[optB88-vdW//rev-vdW-DF2] cyclo[C(CH3)(SiH2)CHCHCHCH] on Si-terminated ZrSi2(021) (c < a < b) (remark: the same calculation in rev-vdW-DF2 missed its lab check): ΔEf (vs. CH4(g), SiH4(g), H2(g)) = 5.03 eV